First-principles data

Compound & Space group & Functional & PBEsol+G0W0 quasiparticle lifetime of electrons 2 eV above the Fermi level [fs] & hot-electron inelastic scattering length at 2 eV by G0W0 starting from PBEsol [nm] & hot-electron inelastic scattering length at 5 eV by G0W0 starting from PBEsol [nm] & Hole lifetime at 2 eV (G0W0 on PBEsol) [fs] & Inelastic mean free path λh for holes at 2 eV from one-shot GW with a PBEsol starting point [nm] & Majority/minority spin ratio of the hot-electron mean free path at 2 eV from one-shot GW on top of PBEsol \\
\hline
Co₃Si & P6₃/mmc, No. 194 & G₀W₀@PBEsol & 3.1 & 2.0 & 1.1 & 1.8 & 0.2 & 4.0 \\
TaMn2B4 & Immm & G₀W₀@PBEsol & 5.2 & 2.0 & 0.9 & 4.4 & 1.3 & 4.0 \\
FeGaMn & Pnma, No. 62 & G₀W₀@PBEsol & 3.1 & 0.7 & 0.7 & 3.0 & 0.4 & 16.6 \\
Fe₈Mn & I4/mmm, No. 139 & G₀W₀@PBEsol & 2.9 & 0.7 & 1.1 & 3.2 & 0.6 & 3.4 \\